DFT results

Crystal & Space group & System & Method & Remark & Result \\
\hline
bare TiN(100) & - & reaction SiH4 → SiH3* + H* (dissociative adsorption), 1.16 nm² cell & transition-state theory on r2SCAN+rVV10 & this method missed its lab check on barriers; its electronic state is in doubt & log10 r (r in s⁻¹ per free site), from the gas phase at 1 Torr and 100 °C 1.0; log10 r (r in s⁻¹ per free site), from the gas phase at 1 Torr and 200 °C 1.4; log10 r (r in s⁻¹ per free site), from the gas phase at 1 Torr and 300 °C 1.7; log10 r (r in s⁻¹ per free site), from the gas phase at 1 Torr and 400 °C 1.9; lg(k/s⁻¹), adsorbed state → TS, at 100 °C 5.7; lg(k/s⁻¹), adsorbed state → TS, at 200 °C 7.3 \\
the reaction BN* → B* + N* on Al-terminated Al3Ti(110) & - & - & harmonic transition-state theory on optB88-vdW//rev-vdW-DF2 & the same calculation in rev-vdW-DF2 missed its lab check on barriers & base-10 logarithm of the forward reaction rate constant in s⁻¹ at 200 °C 0.7; base-10 logarithm of the forward reaction rate constant in s⁻¹ at 300 °C 2.8; base-10 logarithm of the forward reaction rate constant in s⁻¹ at 400 °C 4.2 \\
amorphous MoO$_3$ surface bearing 4.1 OH groups per square nanometer, a model of the native oxide on Mo metal & - & reaction Hf(NMe2)4 → Hf(NMe2)3* + NMe2* (Hf(NMe2)4 = tetrakis(dimethylamido)hafnium), 1.46 nm² supercell, gas pressure 10 Pa & transition-state theory on optB88-vdW//r2SCAN+rVV10 & r2SCAN+rVV10 missed its lab check on sticking probabilities; a structure isn't fully relaxed; an electron probably moves on adsorption; crowded by its periodic images; from a constrained structure, not a true saddle; its electronic state is in doubt; one patch of a glass that a learned potential made; with estimated vibrations & log10 of the net rate per site in s⁻¹ at 150 °C, ignoring competing reactions 2.1; log10 of the net rate per site in s⁻¹ at 250 °C, ignoring competing reactions 3.8; log10 of the net rate per site in s⁻¹ at 350 °C, ignoring competing reactions 4.0; log10 of the net rate per site in s⁻¹ at 450 °C, ignoring competing reactions 4.0 \\
gas-phase dissociative electron attachment e⁻ + SnCl2(PMe3) → SnCl(PMe3)⁻ (as loosely held pieces) + Cl & - & - & ωB97M-V//ωB97X-D3(BJ) & not checked against measurements; a ground state's spin is unsure & thermodynamic threshold (T = 0 K) 3.38 eV \\
isolated neutral Li–Nb diatomic system & - & b = 0 trajectory on the lowest electronic state found, as a function of relative translational energy & scalar-relativistic CCSD(T) & not checked against measurements & internuclear separation at closest approach for E = 1 eV 1.774 angstrom; internuclear separation at closest approach for E = 3 eV 1.549 angstrom; internuclear separation at closest approach for E = 10 eV 1.226 angstrom; internuclear separation at closest approach for E = 30 eV 0.980 angstrom; internuclear separation at closest approach for E = 100 eV 0.712 angstrom; internuclear separation at closest approach for E = 300 eV 0.500 angstrom \\
gas-phase reaction SiPh(OMe)3 + HF → SiPhF(OMe)2 + MeOH & - & - & r2SCAN-D4//PBE0-D3(BJ) & not checked against measurements & ΔH(298 K) of reaction -40.8 kJ mol⁻¹ \\
Si(111), with one H on each top Si atom, after replacing 5.2 H per nm² by Cl & - & 1.15 nm² cell & r2SCAN+rVV10 & this method missed its lab check on level shifts & E$_{HOMO}$ of the slab (vs. vacuum level) -5.79 eV; conduction band minimum of the slab relative to vacuum -4.53 eV \\
h-BN & P6$_3$/mmc & point defect Zn$_{i}$, optimal growth conditions for doping, Zn at 0 eV on a chemical-potential scale where the pure element is 0 & r2SCAN+rVV10 with HSE06 band edges & a lower state may be missing; an unsure finite-size correction; not checked against measurements & defect formation energy ΔH$_D$,q (q = +2, E$_F$ = E$_V$) -0.25 eV \\